When Ga8SbAs7 in F-43m, cubic is calculated with strained cells' levels (r2SCAN, without spin-orbit coupling), the electron deformation potential is 7.6 eV.